When Co migration by the vacancy mechanism in Ir (Fm-3m) (on Ir's site, paired with a vacancy of Ir) is calculated with optB86b-vdW on r²SCAN geometries, the magnetic moment of Co (in the lowest state) is 0.77 μB.
We ran PBEsol on r²SCAN geometries on Co diffusion by exchange with a vacancy in Nb (Im-3m, cubic) (substitutional on the Nb site, paired with V_Nb) and found that its magnetic moment of Co (in the lowest state) is 0.0 μB.